Calculated properties

YbCrMnP₂ (space group I4̄m2) was studied in r²SCAN, where its ⟨V_Bader⟩(Yb) equals 15.8 Å³, its ⟨V_Bader⟩(Cr) equals 11.7 Å³, its ⟨V_Bader⟩(Mn) equals 11.9 Å³ and its ⟨V_Bader⟩(P) equals 21.8 Å³.